Simulation summary

According to PBEsol, tetragonal AgZrGe$_{2}$ in P4/nmm has a softest optical mode frequency at q = 0 (negative if unstable) of 81.21 cm^-1.